DFT results

hexagonal Mo4SiC2P (P-6m2)
functional: PBEsol
density of electronic states g(E) within roughly 0.2 eV on either side of the Fermi level: 0.617 states/eV per atom
polycrystalline shear modulus in the Voigt-Reuss-Hill approximation: 95.54 GPa
Young's modulus E in the Hill approximation: 253.3 GPa
C11: 334.7 GPa
C12: 143.9 GPa
C13: 221.4 GPa

η-AuSn4 (Ccce), -3% uniaxial strain along [100]
functional: MVS
density of electronic states g(E) within roughly 0.2 eV on either side of the Fermi level: 0.370 states/eV per atom

rhombohedral Ca2Au3Si (R-3m)
functional: vdW-DF2
density of electronic states g(E) within roughly 0.2 eV on either side of the Fermi level: 0.418 states/eV per atom

La2NiZnC (P4/mmm)
functional: r2SCAN
density of electronic states g(E) within roughly 0.2 eV on either side of the Fermi level: 0.812 states/eV per atom
directionally averaged bare plasma frequency: 4.320 eV
Drude ħω_p (ab-plane component): 3.799 eV
ω_p ∥ c: 5.208 eV
(ρλ)_avg over directions: 12.58 10⁻¹⁶ Ω m²
basal-plane ρλ: 17.05 10⁻¹⁶ Ω m²

Sr2Mg2SiGe (P4mm), -2.25% uniaxial strain along [110], other dimensions held
functional: PBEsol
density of electronic states g(E) within roughly 0.2 eV on either side of the Fermi level: 0.114 states/eV per atom
E(ε) − E(0): 3.942 meV per atom
uniaxial normal stress (compression negative): -2.270 GPa

211 MAX phase V2AlC, -1% biaxial strain in the (10-10) plane
functional: optPBE-vdW
density of electronic states g(E) within roughly 0.2 eV on either side of the Fermi level: 0.583 states/eV per atom
E(ε) − E(0): 2.884 meV per atom
average in-plane stress (σ_xx + σ_yy)/2 (tensile > 0): -3.807 GPa

orthorhombic AuAgIn3Sn (Pmm2), at 3 GPa
functional: PBEsol
density of electronic states g(E) within roughly 0.2 eV on either side of the Fermi level: 0.356 states/eV per atom

orthorhombic Ti2C (Pnnm), on the lattice of Sc2C
functional: HSE06
density of electronic states g(E) within roughly 0.2 eV on either side of the Fermi level: 0.587 states/eV per atom

NiAs-type SnCu, -2.4% biaxial strain in the (10-10) plane
functional: LDA
density of electronic states g(E) within roughly 0.2 eV on either side of the Fermi level: 0.324 states/eV per atom
Fermi-surface average of v_F: 11.63 10⁵ m/s

Sc2TiN2 (Immm)
functional: HSE06
density of electronic states g(E) within roughly 0.2 eV on either side of the Fermi level: 0.451 states/eV per atom

Si5C3 (R3m), -2% uniaxial strain along [0001]
functional: HSE12s
density of electronic states g(E) within roughly 0.2 eV on either side of the Fermi level: 0.129 states/eV per atom

cubic MgAuIn (F-43m)
functional: r2SCAN
density of electronic states g(E) within roughly 0.2 eV on either side of the Fermi level: 0.378 states/eV per atom
Fermi-surface average of v_F: 11.16 10⁵ m/s
polycrystalline shear modulus in the Voigt-Reuss-Hill approximation: 22.64 GPa
Young's modulus E in the Hill approximation: 61.65 GPa
C11: 102.5 GPa
C12: 60.16 GPa

tetragonal Hf2Ga (I4/mmm)
functional: N12
density of electronic states g(E) within roughly 0.2 eV on either side of the Fermi level: 0.443 states/eV per atom
Fermi-surface average of v_F: 5.249 10⁵ m/s

rhombohedral Sr2PdCu (R3m), -1% biaxial strain in the (11-20) plane
functional: r²SCAN+SOC
density of electronic states g(E) within roughly 0.2 eV on either side of the Fermi level: 0.648 states/eV per atom
Fermi-surface average of v_F: 4.888 10⁵ m/s
E(ε) − E(0): 0.934 meV per atom
average in-plane stress (σ_xx + σ_yy)/2 (tensile > 0): -0.474 GPa

Hf4CuGa (I422), on the lattice of Ta4CuGa
functional: HSE06
density of electronic states g(E) within roughly 0.2 eV on either side of the Fermi level: 0.812 states/eV per atom

cubic CuIn4 (Pm-3m)
functional: PBEsol
remark: doubtful
density of electronic states g(E) within roughly 0.2 eV on either side of the Fermi level: 0.376 states/eV per atom

cubic CoGaSn (F-43m)
functional: r2SCAN
density of electronic states g(E) within roughly 0.2 eV on either side of the Fermi level: 0.639 states/eV per atom
Fermi-surface average of v_F: 6.308 10⁵ m/s
polycrystalline shear modulus in the Voigt-Reuss-Hill approximation: 45.33 GPa
Young's modulus E in the Hill approximation: 120.8 GPa
C11: 181.8 GPa
C12: 89.21 GPa

cubic CrMn2Ga (Fm-3m), +2.4% biaxial strain in the (001) plane, other dimensions held
functional: PBEsol
remark: doubtful
density of electronic states g(E) within roughly 0.2 eV on either side of the Fermi level: 0.883 states/eV per atom
Fermi-surface average of v_F: 1.826 10⁵ m/s
spin polarisation in the vicinity of the Fermi level: -87.69 %
highest spin moment of any atom: 1.182 μ_B
E(ε) − E(0): 18.50 meV per atom
average in-plane stress (σ_xx + σ_yy)/2 (tensile > 0): 9.846 GPa

tetragonal AgCuIn4 (P4/mmm)
functional: rMGGAC
density of electronic states g(E) within roughly 0.2 eV on either side of the Fermi level: 0.326 states/eV per atom

SrCaAg2 (Amm2)
functional: PBEsol
density of electronic states g(E) within roughly 0.2 eV on either side of the Fermi level: 0.586 states/eV per atom
Fermi-surface average of v_F: 5.372 10⁵ m/s
polycrystalline shear modulus in the Voigt-Reuss-Hill approximation: 15.56 GPa
Young's modulus E in the Hill approximation: 40.69 GPa
directionally averaged bare plasma frequency: 4.509 eV
(ρλ)_avg over directions: 15.37 10⁻¹⁶ Ω m²

hexagonal BaZnGe (P-6m2)
functional: r2SCAN
density of electronic states g(E) within roughly 0.2 eV on either side of the Fermi level: 0.384 states/eV per atom
Fermi-surface average of v_F: 1.974 10⁵ m/s

rhombohedral Lu2SiS (R-3m)
functional: HSE06
density of electronic states g(E) within roughly 0.2 eV on either side of the Fermi level: 0.170 states/eV per atom
Fermi-surface average of v_F: 6.082 10⁵ m/s
polycrystalline shear modulus in the Voigt-Reuss-Hill approximation: 48.44 GPa
Young's modulus E in the Hill approximation: 119.0 GPa
C11: 122.7 GPa
C12: 43.98 GPa

orthorhombic Pd2Cd5Cu (Cmmm)
functional: AM05
density of electronic states g(E) within roughly 0.2 eV on either side of the Fermi level: 0.317 states/eV per atom

monoclinic HfTa4 (C2/m)
functional: PBEsol
density of electronic states g(E) within roughly 0.2 eV on either side of the Fermi level: 1.475 states/eV per atom